compound & space group & system & theory & result \\
\hline
BaMg4Ga2Sn & P4/mmm & - & PET-OMAD-S (machine-learned potential) & lowest ω$_{opt}$(Γ) (< 0 if imaginary) 72.72 1/cm \\
Lu2InGaN4 & Amm2 & - & HSE12s+SOC & computed bandgap 1.9 eV \\
rhombohedral Mg$_{2}$O$_{6}$ScTa & R3, #146 & +1.5% (0001) biaxial strain, out-of-plane dimension fixed & PBEsol & lowest ω$_{opt}$(Γ) (< 0 if imaginary) 183.4 1/cm; orientationally averaged electronic relative permittivity ε$_{r}$,∞ 4.371; mean long-wavelength refractive index 2.091; extraordinary minus ordinary refractive index -0.041 \\
ordered ZnS$_{0.25}$Se$_{0.25}$Te$_{0.5}$ & P3m1 & - & MACE-MPA-0 (machine-learned potential) & C$_{44}$ 18.14 GPa; Hill-averaged Poisson ratio 0.310; longitudinal sound velocity v$_{l}$ (polycrystalline) 3.885 km s⁻¹; polycrystalline shear wave velocity 2.039 km s⁻¹; Debye temperature from elastic constants 229.3 K \\